First-principles data

When AgSn2 (P6/mmm) (at 6 GPa) is calculated with AM05, the DOS near EF (about ±0.2 eV) is 0.395 states/eV per atom.
We ran SCAN on LuCuSn (#186) ((10-10) biaxial strain, ε = -1.6%) and found that its DOS near EF (about ±0.2 eV) is 0.140 states/eV per atom.
When ordered W0.5Mo0.5PAs (#8) is calculated with PBEsol, the DOS near EF (about ±0.2 eV) is 0.184 states/eV per atom.
When InBGe (P63/mmc) is calculated with SCAN (remark: doubtful: the k-mesh, or the interpolation on it, may be too coarse), the DOS near EF (about ±0.2 eV) is 0.266 states/eV per atom.
We ran PBEsol on FeCo2Pt (#25) (uniaxial [010] strain of +1.6%) and found that its DOS near EF (about ±0.2 eV) is 0.931 states/eV per atom, its near-EF spin polarization is -58.35 %, its largest local magnetic moment (spin contribution) is 2.713 Bohr magnetons, its energy relative to the unstrained structure is 3.125 meV per atom and its uniaxial stress (+ tensile, − compressive) is 5.264 GPa.
When ZnSiN2 (#187) (under an applied pressure of 6 GPa) is calculated with r2SCAN+rVV10, the DOS near EF (about ±0.2 eV) is 0.244 states/eV per atom and the Fermi velocity averaged over the Fermi surface is 5.365 10⁵ m/s.
When ScGaAl2As4 (#139) (at the lattice parameters of ScInAl2As4) is calculated with r²SCAN, the DOS near EF (about ±0.2 eV) is 0.384 states/eV per atom.
We ran PBE on ZrPd3Si2Ge2 (#6) and found that its DOS near EF (about ±0.2 eV) is 0.497 states/eV per atom.
We ran optB88-vdW on ordered PtPdGe0.5Si1.5 (#6) (under an applied pressure of 5 GPa) and found that its DOS near EF (about ±0.2 eV) is 0.249 states/eV per atom.
We ran PBE on rock salt HfN (#225) (uniaxial [001] strain of -2%) and found that its DOS near EF (about ±0.2 eV) is 0.301 states/eV per atom, its Fermi velocity averaged over the Fermi surface is 10.82 10⁵ m/s and its uniaxial stress (+ tensile, − compressive) is -12.03 GPa.
When MnGe3Se3Te (#123) is calculated with PBE (remark: not the ground state; doubtful), the DOS near EF (about ±0.2 eV) is 0.067 states/eV per atom and the near-EF spin polarization is -0.59 %.
When CaCoNiBi2 (#119) is calculated with PBE, the DOS near EF (about ±0.2 eV) is 0.857 states/eV per atom, the near-EF spin polarization is -40.49 % and the largest local magnetic moment (spin contribution) is 0.798 Bohr magnetons.
When YTaReZn (F-43m) (on the lattice of ScTaReZn) is calculated with r²SCAN, the DOS near EF (about ±0.2 eV) is 0.628 states/eV per atom and the Fermi velocity averaged over the Fermi surface is 3.787 10⁵ m/s.
We ran LDA on LaCu2Si2 (#139) and found that its DOS near EF (about ±0.2 eV) is 0.286 states/eV per atom.
We ran WC on Co2Ag3Cu (#10) (under an applied pressure of 4.5 GPa) and found that its DOS near EF (about ±0.2 eV) is 0.901 states/eV per atom, its near-EF spin polarization is -66.54 % and its largest local magnetic moment (spin contribution) is 1.647 Bohr magnetons.
We ran PBE on WO2 (P42/mnm) (on the lattice of HfO2) and found that its DOS near EF (about ±0.2 eV) is 0.842 states/eV per atom.
We ran PBEsol on RuNiGe2 (#123) ([110], [001] shear strain component = +5.4%) and found that its DOS near EF (about ±0.2 eV) is 0.492 states/eV per atom, its Fermi velocity averaged over the Fermi surface is 4.216 10⁵ m/s, its energy relative to the unstrained structure is 4.686 meV per atom and its shear stress component is 2.371 GPa.
We ran PBEsol on HfTa (#123) and found that its DOS near EF (about ±0.2 eV) is 1.314 states/eV per atom.
We ran LDA on SnZn3Se2Te2 (#6) and found that its DOS near EF (about ±0.2 eV) is 0.283 states/eV per atom.
We ran PW91 on Cu6AlPb (Pmm2) and found that its DOS near EF (about ±0.2 eV) is 0.296 states/eV per atom.
When omega-Ti (+1.6% biaxial strain parallel to (11-20), zero out-of-plane strain) is calculated with PBE, the DOS near EF (about ±0.2 eV) is 1.028 states/eV per atom, the energy relative to the unstrained structure is 7.455 meV per atom and the mean in-plane normal stress in the tension-positive convention is 4.127 GPa.
We ran PBEsol on cubic NbC (+2.25% biaxial strain parallel to (001), zero out-of-plane strain) and found that its DOS near EF (about ±0.2 eV) is 0.391 states/eV per atom and its Fermi velocity averaged over the Fermi surface is 7.732 10⁵ m/s.
We ran LDA on simple cubic Sb and found that its DOS near EF (about ±0.2 eV) is 0.472 states/eV per atom and its Fermi velocity averaged over the Fermi surface is 16.28 10⁵ m/s.
We ran r²SCAN on GdRu2Ge2 (#139) and found that its DOS near EF (about ±0.2 eV) is 0.509 states/eV per atom and its largest local magnetic moment (spin contribution) is 6.831 Bohr magnetons.
We ran PBE on Mn3Fe3Sn2 (P-6m2) (+3% biaxial strain in the (0001) plane) (remark: doubtful: the cell may not be fully relaxed) and found that its DOS near EF (about ±0.2 eV) is 0.994 states/eV per atom, its near-EF spin polarization is -21.13 %, its largest local magnetic moment (spin contribution) is 2.618 Bohr magnetons, its energy relative to the unstrained structure is 21.59 meV per atom and its mean in-plane normal stress in the tension-positive convention is 5.494 GPa.
When ordered Hf0.5Zr0.5SeTe (#6) (uniaxial [010] strain of +2%) is calculated with LDA, the DOS near EF (about ±0.2 eV) is 0.188 states/eV per atom.
When NbMo2Si6 (#12) is calculated with PBE, the DOS near EF (about ±0.2 eV) is 0.272 states/eV per atom.
We ran PBEsol on AgAl3 (#123) and found that its DOS near EF (about ±0.2 eV) is 0.309 states/eV per atom and its Fermi velocity averaged over the Fermi surface is 11.10 10⁵ m/s.
We ran AM05 on AuSbAsI (#160) and found that its DOS near EF (about ±0.2 eV) is 0.592 states/eV per atom and its Fermi velocity averaged over the Fermi surface is 5.916 10⁵ m/s.
When HfCrTaN3 (#156) is calculated with LDA, the DOS near EF (about ±0.2 eV) is 0.387 states/eV per atom, the near-EF spin polarization is -10.78 % and the largest local magnetic moment (spin contribution) is 1.786 Bohr magnetons.
When HfTaNb2Si4 (#47) (under an applied pressure of 20 GPa) is calculated with PW91, the DOS near EF (about ±0.2 eV) is 0.451 states/eV per atom.
We ran r²SCAN on a sheet of NiBi2Te4 and found that its DOS near EF (about ±0.2 eV) is 0.836 states/eV per atom.